{"formula": "O-deficient site (V_O) with added F close to the a-HfO2/a-InGaZnO4 interface", "case": "within non-crystalline InGaZnO4, 2.0 Å from interface no. 2", "xc": "HSE", "remark": "one site in one model; a nearby site is lower; a lower state of another sort isn't counted; a lower structure may be missing; not checked against measurements", "Eb(F) referenced to F interstitial 5.0 Å inside a-InGaZnO4, bound > 0, EF = EV of a-InGaZnO4 [eV]": 1.26, "EB, positive when bound, relative to interstitial F 5.0 Å deep in amorphous InGaZnO4, EF at the centre of the amorphous InGaZnO4 gap [eV]": 1.26, "F binding energy relative to interstitial F 5.0 Å into a-InGaZnO4, positive if bound, EF at the CBM of a-InGaZnO4 [eV]": 1.26}